Computed values

HfSiO4 in I41/amd, No. 141, nearest-neighbor P_Si–N_O pair, q = -2, point group Cs / HSE06 at r2SCAN's lattice / d(P–N) at the defect: 1.566 Å
β-Si3N4 in P63/m, P on N's site, charge +2, C3 symmetry / PBEsol at r2SCAN's lattice / d(P–N) at the defect: 1.846 Å